Calculated properties

third transition state in the aqueous cleavage of the Si-Si bond of SiH2(OH)-SiH3 (a cluster model of silicon) by OH⁻ with N(CH3)4⁺, 3 further explicit waters, etchant at 1 mol/L, its parts already together, associative path; at this point: H transfer | ωB97M-V/SMD//B3LYP-D4 | intrinsic atomic orbital (IAO) charge on the Si center 1.34 e | IAO charge q(Si) of the leaving atom -0.06 e
α-cristobalite SiO2(101) surface with 4.9 single silanol groups/nm², reaction O-Sn(tBu)(NMe2)2* + NH3 → O-Sn(tBu)(NH2)(NMe2)* + HNMe2 (co-reactant's ligand exchange; following O-H* + Sn(tBu)(NMe2)3 → O-Sn(tBu)(NMe2)2* + HNMe2; the grafted Sn is bonded to one O of the surface), in-plane supercell area of 1.63 nm² | HSE06-D3(BJ)//r2SCAN+rVV10 (remark: r2SCAN+rVV10 missed its lab check on barriers; a lower path may exist) | ΔE‡ relative to the adsorbed reactants 0.99 eV | E(TS) − E(separated reactants) 0.32 eV | reverse barrier height measured from the adsorbed product state 0.79 eV
CH2(ads) → CH(ads) + H(ads) on the Ir(100) surface | rev-vdW-DF2 | transition-state C–H bond length for the bond being broken 1.45 Å | rigid-slab imaginary frequency at the first-order saddle point, given as a positive number 574 cm-1 | net adsorbate charge at the transition state from Bader analysis -0.34 e | zero-point energy correction to the forward activation energy -0.17 eV
amorphous In-Ga oxide (In:Ga = 1:2), O atom (bonded to 3 Ga; 2.98 Å from the defect) at interstitial H (charge +1; as a hydroxyl; nearest metals Ga at 2.6 Å, Ga at 2.6 Å, Ga at 2.7 Å, Ga at 3.1 Å and In at 3.3 Å) | LAK on r2SCAN geometries (remark: such values missed their lab check; a learned potential made the glass; includes a lasting rearrangement of the glass) | nuclear quadrupole coupling constant C_Q of ¹⁷O 5.83 MHz
thermal ALD of Mo5Si3 on Si-terminated Mo5Si3(110) from MoF5, then Si2Cl6, then H2, doses: 10 Pa for 2 s then 100 Pa for 10 s then 100 Pa for 10 s, with 5 s purges | a mean-field microkinetic model on optB88-vdW//rev-vdW-DF2 (worse than guessing on published processes) (remark: this model missed its lab check; growth from the precursor alone may be false; saturation is unsure, as dense layers rebuild the surface; self-limited growth, off the film's composition; the outcome rests on a by-product's vapour pressure, which is very unsure) | net areal density of Mo atoms added per cycle at 200 °C 0.33 atoms/nm² | net areal density of Si atoms added per cycle at 200 °C 0.00 atoms/nm²
aqueous etching of the Si-P bond in a SiF3-PH2 cluster modelling P-doped silicon by anionic HF2⁻, 3 additional explicit waters, etchant concentration 1 mol/L, associative mechanism, alternative to the lowest-energy path located | ωB97M-V/C-PCM//B3LYP-D4 (remark: this method missed its lab check; rough, as a constrained structure stands in for a saddle) | Δ‡G at 25 °C (greatest increase from the reactants or any preceding local minimum) 54.3 kJ mol⁻¹
near-interface N_O in an a-SiO2/a-InGaZnO4 stack, site in the amorphous InGaZnO4 film, 6.5 Å off interface 1, bonds to 1 gallium, 1 indium and 1 zinc | HISS (remark: one site in one model; a metastable level in HSE06; includes a wider rearrangement of the stack; its depth differs with its charge; the same calculation in HSE06 missed its lab check) | +1/0 CTL referenced to the VBM of amorphous InGaZnO4 2.37 eV
SiGe (space group F-43m) doped with Mn to 1.5×10²¹ cm⁻³ (6.25% substitution of Ge), neutral dopants arranged periodically in an ordered alloy, fixed undoped r2SCAN cell, without spin-orbit interaction | TASK on r2SCAN geometries (remark: not checked against measurements; its carriers are neither clearly free nor bound) | doping-induced shift of the lowest sublevel of the split Ec (minority spin, ↓) -0.118 eV | spectral weight w of the lowest-lying sublevel of the minority-spin conduction-band edge 71 % | energy of the second-lowest minority-spin CBM-derived level relative to the undoped CBM 0.654 eV | minority-spin spectral weight carried by the second-lowest level arising from the splitting of the conduction band minimum (CBM) 17 %
thermal ALD of MoSi2 on Si-terminated hexagonal MoSi2(10-11) from MoBr4, then Si2H6, doses: 10 Pa for 2 s then 100 Pa for 10 s, with 5 s purges | a mean-field microkinetic model on r2SCAN+rVV10//rev-vdW-DF2 (worse than guessing on published processes) (remark: this model missed its lab check; growth from the precursor alone may be false; some by-products' volatility is assumed; saturation is unsure, as dense layers rebuild the surface; self-limited growth, off the film's composition) | net areal density of Mo atoms added per cycle at 200 °C 1.3 atoms/nm² | net areal density of Si atoms added per cycle at 200 °C 0.78 atoms/nm²
gas-phase dissociative ionization e⁻ + SiF3(StBu) → SiF3⁺ + StBu + 2 e⁻ | CCSD(T)//ωB97X-D3(BJ) (remark: not checked against measurements) | thermodynamic threshold (T = 0 K) 13.17 eV
elementary step O2* → 2O* on Ru(0001) in the presence of 5.9 CH3* per nm², in-plane cell area 1.02 nm² | optB88-vdW//rev-vdW-DF2 (remark: the same calculation in rev-vdW-DF2 missed its lab check on clean surfaces' barriers) | reverse reaction barrier with respect to separately adsorbed products 3.40 eV
O-covered Mo(110) (0.50 ML, threefold sites, 2×1), C atom (bonded to 3 H and C; one of 4 alike) of intact adsorbed Si(OEt)4, surface coverage 0.89 nm⁻² | PBEsol ΔSCF on r2SCAN+rVV10 geometries (remark: its lab check passed, but had no case like this; at best metastable, as a reacted form is lower; the hole is probably overscreened in this small cell) | EB(C 1s) (EF = 0, calibrated to one experimental line) 285.15 eV
chlorine incorporated in place of oxygen in an amorphous oxide of In, Ga and Zn in the atomic ratio 1:3:2, site average | DD-PBE0 + transition-state theory with r2SCAN prefactors (remark: a learned potential made the glass; not checked against measurements; a lower hop is often missed; one hop doesn't show how mobile it is) | decimal logarithm of the per-second rate for Cl hopping to another site over the lowest barrier, charge +1, at 100 °C -6.2 | decimal logarithm of the per-second rate for Cl hopping to another site over the lowest barrier, charge +1, at 250 °C -0.7 | decimal logarithm of the per-second rate for Cl hopping to another site over the lowest barrier, charge +1, at 400 °C 2.4
tetragonal (P42/nmc) HfO2 with C on 3.12% of the anion sites and compensating vacancies on 3.12% of the O sites, stress-free, Hf32C2O60 cell | PBEsol (remark: not checked against measurements; the tetragonal cell is distorted, and is tetragonal only on average) | mean high-frequency relative permittivity 5.44
ZnTe, Zn-site Pd | r2SCAN+rVV10 | nearest-neighbour distance dNN of Pd (neighbour: Te), charge -1 2.63 Å | Pd off-site displacement, q = -1 0.03 Å | nearest-neighbour distance dNN of Pd (neighbour: Te), charge -2 2.60 Å | Pd off-site displacement, q = -2 0.02 Å
outward diffusion of F at the N-terminated ε-TaN(10-11) surface, F_sub → F_ads at 1.2 atoms nm⁻², minimum-energy sites, subsurface site taken within the first 2.15 Å | RPBE on rescaled rev-vdW-DF2 geometries (remark: not checked against measurements; metastable, as a structure with a displaced host atom lies lower; the saddle leads to a state with a displaced host atom; not the effective barrier, as the route passes a lower minimum that would trap the atom) | ETS − EIS without zero-point energy 0.60 eV
V_Si near the interface of HfO2/SiO2 on Si0.75Ge0.25(001) strained to Si, 7.3 Å into the Si0.75Ge0.25 from interface 4, the lower (001) face of Si0.75Ge0.25 against SiO2, site bonded to 1 Ge + 3 Si | HSE06 (remark: one site in one model; a nearby site is lower; a lower state of another sort isn't counted; includes a wider rearrangement of the stack; the carrier is trapped on other atoms nearby; this method missed its lab check) | ET,vert(+1→0) − EV(Si0.75Ge0.25) 0.14 eV | ionic relaxation energy in charge state 0 after a vertical transition from charge state +1 0.12 eV | ET,vert(0→+1) − EV(Si0.75Ge0.25) -0.10 eV | ionic relaxation energy in charge state +1 after a vertical transition from charge state 0 0.12 eV | mass-weighted structural difference between the equilibrium geometries in charge states +1 and 0 2.1 amu^½ Å
adsorbate-free β-Si3N4(10-10), Al atom (in AlCl; bonded to Cl, and to 3 N of the surface) of reacted AlCl3 (split into AlCl (on N) and 2 × Cl (on Si)), surface coverage 0.76 nm⁻² | HSE06 ΔSCF on r2SCAN+rVV10 geometries (remark: its lab check passed, but had no case like this; its calibration, in a metal, may not carry over; other products may be lower) | Al 2p3/2 core ionization energy (relative to the vacuum level of the surface with no adsorbate, calibrated using one experimental peak) 80.23 eV
ligand-exchange pathway from NbF5 + SiCl(CH3)3 to NbClF4 + SiF(CH3)3 in the gas phase | PBE0-D3(BJ)//ωB97X-D3(BJ) (remark: not checked against measurements) | enthalpy of activation at 298 K (singlet pathway, from separated reactants) 46.2 kJ mol⁻¹
gaseous Htriaz, name: 1,3-diisopropyltriazene | binary-encounter-Bethe (BEB) theory on G0W0 levels//ωB97X-D3(BJ) (remark: not checked against measurements) | electron energy at the peak of the ionisation cross section 76 eV
single Al adatom at an Zn-substituted B-type step of Al(111), with every second edge atom replaced by Zn | transition-state theory on r2SCAN+rVV10 (remark: this method missed its lab check on barriers; the adatom is metastable, as it's lower once it enters or rearranges the surface; the added element's arrangement is assumed) | terrace hopping rate per path at 25 °C 3.9e+10 s⁻¹ | terrace hopping rate per path at 100 °C 9.5e+10 s⁻¹
In-Zn-O in the amorphous phase (In:Zn at. ratio 1:2), O atom (bonded to 2 In and 2 Zn; 2.43 Å from the defect) at interstitial H (charge -1; as H on metal; nearest metals Zn at 1.6 Å, In at 1.8 Å, Zn at 2.4 Å, Zn at 2.9 Å and Zn at 3.1 Å) | r²SCAN (remark: such values missed their lab check; a learned potential made the glass; usually not the lowest form at this charge) | nuclear quadrupole coupling constant C_Q of ¹⁷O -2.55 MHz | asymmetry parameter of the nuclear quadrupole interaction 0.43
product complex of the gas-phase ligand exchange ZnCl2 + Al(N(CH3)2)3 → Zn(N(CH3)2)Cl + Al(N(CH3)2)2Cl, singlet spin state | ωB97M-V//ωB97X-D3(BJ) (remark: not checked against measurements) | enthalpy relative to the separated reactants at 298 K -193.3 kJ mol⁻¹
Y- and H-doped o-Hf0.5Zr0.5O2 (Pca2₁), Y on 6.25% of cation sites and H on 3.12% of anion sites, fully relaxed at zero stress, one Hf15Zr15Y2O62H2 special quasirandom structure, uniform switching path that exchanges the polar and spacer layers | HSE06 on r2SCAN+rVV10 geometries (remark: the band's highest image may be no saddle; another path to the same state is lower) | calculated E_gap (at the transition state) 5.99 eV
TiAl3 (I4/mmm), Cd migration by the vacancy mechanism, on Al's site, paired with a vacancy of Al | r²SCAN (remark: in the lowest pair an atom of Ti has filled the Al vacancy and left its own site empty) | Q_Bader(Cd), lowest-energy state -1.18 e | magnetic moment of Cd in the lowest-energy state 0.01 Bohr magnetons | defect relaxation volume in the ground state 3.1 Å³ | minimum Cd-Al distance in the ground state 2.76 Å | minimum Cd-Ti distance in the ground state 2.85 Å
monoclinic Ga2O3, Ga-site Be complexed with O-site S, charge 0, spin 1/2, on the Ga site with 4 O at a mean 1.84 Å and the O site with 3 Ga at a mean 1.91 Å, about Cs symmetry, nucleus: S with 1 Be at 2.17 Å and 2 Ga at 2.32 Å, part of the defect and with the most spin | DD-PBE0 on HSE06 geometries (remark: this charge is never the stable one) | quadrupole coupling constant (QCC) eQV_zz/h for sulfur-33 -38.4 MHz | local spin population from Voronoi analysis 0.744 electrons
gas-phase insertion reaction of SiHCl with TaBr5 giving Ta(SiHBrCl)Br4 | ωB97M-V//ωB97X-D3(BJ) (remark: this method missed its lab check on transition metals' reaction enthalpies; the bond is only partly broken in the product) | ΔH of reaction at 298 K -175.2 kJ mol⁻¹ | free enthalpy of reaction ΔrG at 100 °C and 1 bar -111.9 kJ mol⁻¹ | free enthalpy of reaction ΔrG at 200 °C and 1 bar -94.3 kJ mol⁻¹ | free enthalpy of reaction ΔrG at 300 °C and 1 bar -76.7 kJ mol⁻¹ | free enthalpy of reaction ΔrG at 400 °C and 1 bar -59.1 kJ mol⁻¹
orthorhombic Ni2Si (Pnma), Ga diffusion via vacancies, Ni sublattice, paired with V_Ni, lattice parameters b < a < c | r²SCAN (remark: not checked against measurements) | solute–vacancy binding enthalpy at 0 K (positive when the pair is bound) 0.23 eV
one Fe atom on free-standing monolayer 1H-MoSe2 with a vacancy of one Mo and all its six Se neighbours | r2SCAN+rVV10 (remark: not checked against measurements; the empty opening is metastable; a trap on the path costs more to leave; assumes that the spin changes freely; leaving the opening costs more) | barrier to cross the sheet from its landing position 0.11 eV
hexagonal AlN (P6_3mc), PKA on the Al sublattice, wurtzite (B4), 4-fold coordinated by N, 192-atom box at 0 K, initial momentum tilted about 3° from [000-1] and 69° from the bond vector toward a neighbor, with the N atom 3.1 Å ahead lying 0.2 Å off the recoil axis | r2SCAN molecular dynamics | max. KE of any other atom (E_PKA = 35.7 eV) 11.7 eV | max. KE of any other atom (E_PKA = 42.8 eV) 15.8 eV | max. KE of any other atom (E_PKA = 51.4 eV) 20.6 eV | max. KE of any other atom (E_PKA = 61.6 eV) 26.6 eV | max. KE of any other atom (E_PKA = 74 eV) 34.3 eV | max. KE of any other atom (E_PKA = 88.7 eV) 43.4 eV
Ti substituting for W at the coincidence interface of tetragonal WSi2(110) with Ti-terminated TiN(111), solute coverage 1 atom per 0.71 nm², 4:9 coincidence cell, 0.2° rotation, TiN strained 1.2% and 0.4% | RPBE (remark: the same calculation in r2SCAN missed its lab check; an idealized interface, with no sites tried inside the TiN; the conductor would break within itself first) | free-surface minus interface segregation energy per solute atom (Rice-Wang, negative = embrittling), with the solute on the WSi2 fracture surface -0.52 eV
amorphous In-Ga oxide (In:Ga = 1:5), O atom (bonded to 1 In and 2 Ga; 2.51 Å from the defect) at an O vacancy (charge +2; the missing O was bonded to 1 In and 2 Ga; nearest metals Ga at 2.4 Å, Ga at 2.6 Å, In at 2.6 Å, In at 3.0 Å and Ga at 3.1 Å) | HSE06 on r2SCAN geometries (remark: such values missed their lab check; a learned potential made the glass; includes a lasting rearrangement of the glass) | nuclear quadrupole coupling constant C_Q of ¹⁷O 5.71 MHz